DFT results

Q: What does r2SCAN give for Ba₆Fe₂₅S₂₇ (space group P-4m2, tetragonal)?
A: The calculated smallest direct gap is 0.22 eV.

Q: What does r2SCAN give for LaCuTeS (space group P21/c)?
A: The calculated smallest direct gap is 0.68 eV and the calculated band gap with SOC is 0.54 eV.